First-principles data

the second transition state in the aqueous cleavage of the Si-O bond of SiF3-OZr(OH)3 (a cluster model of a silicate of Zr) by OH⁻, 3 further explicit waters, etchant at 1 mol/L, associative path; at this point: 2 H transfers by B3LYP-D4/C-PCM => length of the Si–O bond to the leaving group 1.651 angstrom, absolute value of the imaginary frequency 1002 cm-1
tantalum carbide (space group Fm-3m), vacancy-mediated migration of beryllium, on C's site, paired with a vacancy of C by optB86b-vdW on r²SCAN geometries (remark: the same calculation in r2SCAN missed its lab check) => Q at fixed vacancy concentration 2.66 eV
Al7BN8 (space group Cm), rhenium on the aluminum site, an ordered alloy, on the 4b site with 4 N neighbours at a mean 1.90 Å by HSE06 hybrid DFT (remark: spin-orbit coupling matters here, and is left out; less sure for a partly filled d or f shell; the host's gap may be too narrow) => (0/+1) donor level above the valence band 3.05 eV, (0/+1) donor level below the conduction band 2.00 eV, (-1/0) acceptor level above the valence band 3.41 eV, (-1/0) acceptor level below the conduction band 1.63 eV, (-2/-1) double acceptor level above the valence band 4.25 eV, (-2/-1) double acceptor level below the conduction band 0.80 eV
gallium nitride, defect pair of arsenic on the nitrogen site and manganese on the gallium site, charge 0, spin 2, about C3v symmetry, nucleus: Ga with 4 N at 1.92 to 1.99 Å, 2.8 Å from the atom with the most spin, mean of 3 alike by DD-PBE0 on HSE06 geometries (remark: the isotropic part lacks core polarization) => ⁶⁹Ga isotropic hyperfine coupling 5.32 MHz, axial hyperfine coupling constant b of ⁶⁹Ga (with A∥ = a + 2b) 0.64 MHz
reaction Ru(CH2CHCHCH2)(PhEt)* → Ru(CH2CHCHCH)(PhEt)* + H* on Ru(0001) precovered with 7.5 H per nm², 1.59 nm² cell, PhEt: ethylbenzene by harmonic transition-state theory on optB88-vdW//rev-vdW-DF2 (remark: the same calculation in rev-vdW-DF2 missed its lab check on clean surfaces' barriers; a bond is so stretched that an adsorbate may be little more than its pieces; the barrier may be far too high, as the path may not begin at the reactant's lowest pose; may be too fast, as any rise to the separated fragments isn't counted) => log10 of the forward rate constant in s⁻¹ at 200 °C 4.5, log10 of the forward rate constant in s⁻¹ at 300 °C 5.9, log10 of the forward rate constant in s⁻¹ at 400 °C 6.8
aluminum nitride, defect pair of gallium on the aluminum site and silicon on the aluminum site, charge -1, Cs symmetry, local vibrational mode: the only one, mainly a stretch of N-Si by r2SCAN meta-GGA => ω_harm 996 cm-1, harmonic mode frequency ω (72-site supercell, Brillouin zone sampled at one point) 968 cm-1, harmonic vibrational frequency with silicon-30 substituted for the defect's silicon-28 atom 990 cm-1, ν̃_harm (¹⁴N → ¹⁵N at an N 1.68 Å from the defect Si) 973 cm-1
rutile tin dioxide, defect pair of indium on the tin site and indium on the tin site, charge 0, spin 1, about Cs symmetry, nucleus: In with 6 O at 2.07 to 2.30 Å, part of the defect, 2.25 Å from the atom with the most spin by r²SCAN on HSE06 geometries => ¹¹⁵In nuclear quadrupole coupling constant 192 MHz, spin density integrated over the atom's Voronoi cell -0.010 electrons
monoclinic (P21/c) Hf0.5Zr0.5O2 with La on 6.25% of the cation sites and Cl on 3.12% of the anion sites, stress-free, one quasi-random Hf15Zr15La2O62Cl2 cell by r²SCAN+rVV10 => one third of the trace of the static dielectric tensor at fixed strain 19.7, smallest principal component of the clamped static dielectric tensor 16.7, intermediate principal static dielectric constant at constant strain 20.7, greatest principal value of the static relative permittivity tensor at zero strain change 21.7
reaction CH4* → CH3* + H* on Si-terminated PtSi(011) (axes b < a < c) precovered with 3.8 CH3 per nm², 1.58 nm² cell by harmonic transition-state theory on optB88-vdW//rev-vdW-DF2 (remark: the same calculation in rev-vdW-DF2 missed its lab check on clean surfaces' barriers) => log10 of the forward rate constant in s⁻¹ at 200 °C -4.8, log10 of the forward rate constant in s⁻¹ at 300 °C -2.2, log10 of the forward rate constant in s⁻¹ at 400 °C -0.4, base-10 logarithm of the per-site reverse rate constant in s⁻¹ at 300 °C and unit coverages -7.8, base-10 logarithm of the reaction probability per incident gas molecule at 300 °C, if not blocked by the layer -12.9
dissociation of adsorbed SiCl4 into adsorbed SiCl3 and Cl on Co/Si-terminated CoSi(100) with 20.5 preadsorbed Co atoms per nm², 1.17 nm² cell by RPBE//rev-vdW-DF2 (remark: further bonds break past the saddle) => ETS relative to the gas-phase reactant 1.02 eV, coverage-induced shift of the transition-state energy from its clean-surface value, both relative to the gas phase -0.05 eV
zb-AlN:Ca,Ge with Ca on 4.17% and Ge on 4.17% of cation sites, stress-free, one quasi-random Al44Ca2Ge2N48 cell by r2SCAN meta-GGA (remark: the same calculation in HSE06 missed its lab check) => computed electronic band gap (counting any defect levels) 2.63 eV
alpha-alumina (space group R-3c), defect pair of yttrium on the aluminum site and zirconium on the aluminum site, charge -1, spin 1, about C1 symmetry, nucleus: Al with 6 O at 1.84 to 2.02 Å, 3.55 Å from the atom with the most spin by DD-PBE0 on HSE06 geometries (remark: the isotropic part lacks core polarization) => ²⁷Al isotropic hyperfine coupling constant 9.69 MHz, ²⁷Al anisotropic hyperfine constant b (A∥ = a + 2b) 0.63 MHz
zinc sulfide (space group F-43m), Sc on Zn's site at the intrinsic stacking fault on (111), charge +1 by HSE06 on r²SCAN geometries (remark: not checked against measurements) => dopant segregation energy at the site closest to the fault plane, taken from the side of the polar fault with the lower dopant energy, negative values meaning segregation is favored -0.046 eV
aluminum arsenide, defect pair of oxygen on the arsenic site and silicon on the aluminum site, charge 0, C3v symmetry, local vibrational mode: the 3rd highest of 8, 2-fold degenerate, in a phonon gap by r2SCAN meta-GGA (remark: its lab check passed, but had no case like this; less sure, as it changed much with one k-point) => ω_harm 305 cm-1, harmonic vibrational frequency with silicon-30 substituted for the defect's silicon-28 atom 301 cm-1
Ag solute at the Σ5 (310)[001] STGB in bcc W, 1.26 solute atoms per nm² by RPBE (remark: the same calculation in r2SCAN missed its lab check) => impurity segregation energy at its preferred segregation site, relative to its preferred site in bulk tungsten (negative if bound) -0.80 eV
the reaction H2* → 2 H* on Ir(211) precovered with 14.6 F per nm², 1.09 nm² cell by rev-vdW-DF2 (remark: the layer has a lower arrangement that the search missed; the layer rearranges into a higher form than its reference, and a lower one may exist; getting through the layer probably has a higher barrier) => breaking H–H bond length in the transition state 1.33 angstrom, absolute value of the transition-state imaginary frequency, frozen slab 554 cm-1, Bader charge on the adsorbate in the transition state (net) 0.18 e, ZPE correction to Ea,fwd 0.04 eV
aqueous-phase Si–O bond scission by H3PO4 + H3O⁺ in the SiO2 model cluster Si(OH)2F-OSiH3, 3 further explicit waters, etchant at 1 mol/L, its parts already together, associative path by LC-ωPBE-D3(BJ)/SMD//B3LYP-D4 (remark: this method missed its lab check; in ωB97M-V/SMD it lies below a neighboring minimum, so is no barrier from that side) => Gibbs free energy change from the isolated reactants to the second transition state (involving 2 H transfers) at 25 °C 60.3 kJ/mol, ΔG‡ for Si-O bond cleavage via TS3 measured from the separated reactants at 25 °C 68.6 kJ/mol
diffusion of the pair of substitutional Si and a vacancy on Ta sites along the (11-21) twin boundary in WC-type TaN by DFT (PBEsol) (remark: not checked against measurements; not relaxed in its magnetic state) => segregation energy relative to the same defect in bulk TaN (negative = favourable) -2.70 eV
F/Si(100) at a coverage of 13.5 atoms/nm² (starting from the clean p(2×2) buckled-dimer surface), one impact of a neutral 25 eV Xe atom, incident along the normal, aimed at a point 0.1 Å from the highest Si atom, on a line that passes 1.30 Å from F 0.8 Å above the top and 1.50 Å from F 0.6 Å above the top, slab at 0 K, at the moment of the greatest force on the projectile by r²SCAN+rVV10 on r²SCAN geometries (remark: not checked against measurements; one trajectory, not a mean) => E_pot − E_pot(slab at rest, projectile at ∞) 8.74 eV
rutile GeO2 (space group P42/mnm), Cr on Ge's site, charge +1, spin 1/2, about D2h symmetry, nucleus: O with 3 Ge at 1.87 to 1.92 Å, 3.34 Å from the atom with the most spin, mean of 4 alike by DD-PBE0 on HSE06 geometries => Fermi contact hyperfine coupling a_iso of ¹⁷O -0.67 MHz, uniaxial hyperfine constant b of the oxygen-17 nucleus (A∥ = a + 2b) -0.20 MHz, ¹⁷O CQ 7.96 MHz, spin density integrated over the atom's Voronoi cell -0.002 electrons
the reaction NiCl* → Ni* + Cl* on Si-terminated NiSi2(111) precovered with 15.6 Ni per nm², 1.15 nm² cell by harmonic transition-state theory on rev-vdW-DF2 (remark: this method missed its lab check on clean surfaces' barriers; the saddle has no imaginary mode on a rigid slab) => log10 of the forward rate constant in s⁻¹ at 200 °C 4.7, log10 of the forward rate constant in s⁻¹ at 300 °C 6.1, log10 of the forward rate constant in s⁻¹ at 400 °C 7.1, base-10 logarithm of the per-site reverse rate constant in s⁻¹ at 300 °C and unit coverages 11.6
reaction MoCp(CO)2(NO)* → Mo(CO)2(NO)* + (Cp)* on Mo(321) precovered with 6.6 CO per nm², 1.67 nm² cell by r²SCAN+rVV10//rev-vdW-DF2 (remark: the same calculation in rev-vdW-DF2 missed its lab check on clean surfaces' barriers; the layer rearranges into a higher form than its reference, and a lower one may exist; only an estimate, as no saddle converged; the clean surface's value is doubtful) => coverage-induced shift of the transition-state energy from its clean-surface value, both relative to the gas phase 3.96 eV
uncovered (111) face of copper, O atom (bonded to 3 Cu of the surface) of the adsorbed product of the step OH* → O* + H* (earlier: OH is adsorbed alone), coverage 1.14 per nm² by PBEsol ΔSCF on r²SCAN+rVV10 geometries (remark: the product may have lower forms) => binding energy of the O 1s photoemission line (zero at the Fermi level, calibrated using one measured line) 529.00 eV
single As vacancy near where HfO2 meets the In-terminated (001) face of InAs, 1.9 Å into the InAs from interface 1, the upper cation-terminated (001) face of InAs against HfO2, at a site bonded to 4 In, Fermi level at the VBM of InAs, against grey As by r2SCAN meta-GGA (remark: one site in one model; not checked against measurements) => defect formation energy E_f for q = +3 2.44 eV, defect formation energy E_f for q = +2 2.48 eV, defect formation energy E_f for q = 0 2.81 eV, defect formation energy E_f for q = -4 6.40 eV